{"formula": "α-cristobalite SiO2(101) with 4.9 single silanols per nm²", "case": "band of the bend of OH bonded to Si (the higher in wavenumber of 2 such; one mode per cell) at the reacting site after the step O-SiMe3* + ZnEt2 → O-ZnEt* + SiMe3Et (earlier: SiMe3(NMe2) binds at O-H and loses NMe2 as HNMe2), 1.6 nm² cell", "xc": "rev-vdW-DF2", "remark": "such values missed their lab check in r2SCAN+rVV10; the product may have lower forms", "harmonic normal-mode frequency [cm^-1]": 973}
{"formula": "H–Si(111) (one Si–H bond per surface Si)", "case": "band of the Hf-N stretch of N bonded to two C and Hf (mixed with the rock of CH3 bonded to C; 2 modes per cell) at the reacting site after the step Si-H* + Hf(NEtMe)4 → Si-Hf(NEtMe)3* + HNEtMe, simulation cell of 1.2 nm²", "xc": "rev-vdW-DF2", "remark": "the product may have lower forms", "harmonic freq. (intensity-weighted avg.) [cm^-1]": 567}
{"formula": "β-gallium oxide", "sg": "C2/m, monoclinic", "case": "Si–Mg complex (Si_Ga–Mg_Ga), charge 0, at a 6-fold site of Ga and a 4-fold site of Ga, C1 symmetry, local vibrational mode: the 4th highest of 4, mostly of atoms other than the defect's Si", "xc": "r²SCAN", "remark": "its lab check passed, but had no case like this; may lie within the host's longitudinal optical band", "mode frequency (harmonic) [cm^-1]": 828, "wavenumber ν̃ in the harmonic approximation (Si-30 replacing Si-28 on the defect's Si site) [cm^-1]": 825}
{"formula": "2H-tungsten diselenide", "case": "N–N complex (N_Se–N_Se), 2H polytype, at the measured lattice, charge 0, Cs symmetry, local vibrational mode: the 3rd highest of 8, shared by the defect's N and N", "xc": "HSE", "mode frequency (harmonic) [cm^-1]": 598}
{"formula": "zincblende zinc telluride", "case": "Zn-site Al (Al_Zn), charge +1, Td symmetry, local vibrational mode: the only one, 3-fold degenerate", "xc": "RPBE at r2SCAN's lattice", "harmonic mode frequency ω (64-site supercell, Brillouin zone sampled at one point) [cm^-1]": 307}
{"formula": "w-aluminum nitride", "case": "N–Zr complex (N_i–Zr_Al), charge -2, Cs symmetry, local vibrational mode: the highest of 3", "xc": "PBEsol at r2SCAN's lattice", "harmonic mode frequency ω (72-site supercell, Brillouin zone sampled at one point) [cm^-1]": 1043}
{"formula": "β-Si3N4(0001) with NH2 and NH coverages of 6.0 and 6.0 nm⁻²", "case": "band of the Si-N stretch of NH2 bonded to Si (mixed with the motion of the slab's own bonds; 6 modes per cell) at the reacting site before the step N-H* + HfBr4 → N-HfBr3* + HBr, simulation cell of 1.5 nm²", "xc": "rev-vdW-DF2", "remark": "such values missed their lab check in r2SCAN+rVV10", "harmonic freq. (intensity-weighted avg.) [cm^-1]": 811}
{"formula": "hydroxylated α-Al2O3(0001) (15.3 bridging OH/nm²)", "case": "band of the antisymmetric Si-O stretch of O bonded to C and Si (one mode per cell) at the reacting site after the step O-H* + SiPh(OMe)3 → O-SiPh(OMe)2* + MeOH, simulation cell of 1.4 nm²", "xc": "GGA-PBEsol", "remark": "such values missed their lab check in r2SCAN+rVV10; the product may have lower forms", "harmonic normal-mode frequency [cm^-1]": 762}
{"formula": "amorphous InGaZnO4 slab bearing 6.9 OH per square nanometer of surface", "case": "band of the antisymmetric C-H stretch of CH3 bonded to C (4 modes per cell) at the reacting site before the step O-SiH2(NEt2)* + H2O → O-SiH2(OH)* + HNEt2 (earlier: SiH2(NEt2)2 binds at O-H and loses NEt2 as HNEt2), simulation cell of 1.2 nm²", "xc": "GGA-PBEsol", "remark": "such values missed their lab check in r2SCAN+rVV10; one small patch, and a learned potential made the glass", "harmonic freq. (intensity-weighted avg.) [cm^-1]": 3032}
{"formula": "bixbyite indium oxide", "case": "Ti–N complex (Ti_In–N_O), charge +3, C1 symmetry, local vibrational mode: the highest of 2 found about its light atoms, mainly a stretch of O-N", "xc": "r²SCAN", "remark": "its lab check passed, but had no case like this", "mode frequency (harmonic) [cm^-1]": 1068, "harmonic wavenumber after ¹⁴N → ¹⁵N isotopic substitution at the defect N atom [cm^-1]": 1049, "harmonic frequency ω with an O atom 1.36 Å away from the defect's N labeled as ¹⁸O instead of ¹⁶O [cm^-1]": 1040}
{"formula": "zincblende indium phosphide", "sg": "F-43m, cubic", "case": "O–Be complex (O_P–Be_In), charge 0, C3v symmetry, local vibrational mode: the 8th highest of 8, in a phonon gap", "xc": "r²SCAN", "remark": "its lab check passed, but had no case like this", "mode frequency (harmonic) [cm^-1]": 224, "ω_harm (¹⁶O→¹⁸O at defect O) [cm^-1]": 215}
{"formula": "Ge(110) surface with all other sites capped by H", "case": "band of the Ge-H stretch of GeH bonded to three Ge (2 modes per cell) beside the reacting site before the step BH3(g) → BH2* + H* (at two bonded surface atoms (bare Ge and bare Ge)), simulation cell of 1.4 nm²", "xc": "GGA-PBEsol", "harmonic freq. (intensity-weighted avg.) [cm^-1]": 1973}
{"formula": "2H-MoS2", "sg": "P63/mmc", "case": "O on S's site next to Ti on Mo's site, 2H polytype, at the measured lattice, charge -1, Cs symmetry, local vibrational mode: the 2nd highest of 3", "xc": "GGA-PBEsol", "remark": "may lie within the host's longitudinal optical band", "mode frequency (harmonic) [cm^-1]": 489}
{"formula": "pristine Rh(111) slab", "case": "band of the symmetric N-C stretch of CH3 bonded to N (one mode per cell) at the reacting site before the step NMe2* + H* → HNMe2 (earlier: HNMe2 dissociates at a bond to H), simulation cell of 1.0 nm²", "xc": "r2SCAN+rVV10", "remark": "such values missed their lab check in r2SCAN+rVV10", "harmonic normal-mode frequency [cm^-1]": 920, "vibrational wavenumber in the harmonic approximation with hydrogen exchanged for deuterium [cm^-1]": 803}
{"formula": "pristine Ru(0001) slab", "case": "band of the antisymmetric deformation of CH3 bonded to N (2 modes per cell) at the reacting site after the step NMe2* → NMe* + CH3* (earlier: NMe2 is adsorbed alone), simulation cell of 1.0 nm²", "xc": "rev-vdW-DF2", "remark": "such values missed their lab check in r2SCAN+rVV10; the product may have lower forms", "harmonic freq. (intensity-weighted avg.) [cm^-1]": 1408}
{"formula": "clean AlAs(110)", "case": "band of the skeletal bend at C bonded to As and three C (mixed with the C-As stretch of AsH bonded to Al and C; bend of AsH bonded to Al and C; the higher in wavenumber of 2 such; one mode per cell) at the reacting site after the step AsH2C(CH3)3(g) → AsHC(CH3)3* + H* (at two bonded surface atoms (bare Al and bare As)), 1.4 nm² cell", "xc": "r2SCAN+rVV10", "remark": "the product may have lower forms", "harmonic normal-mode frequency [cm^-1]": 524, "vibrational wavenumber in the harmonic approximation with hydrogen exchanged for deuterium [cm^-1]": 451}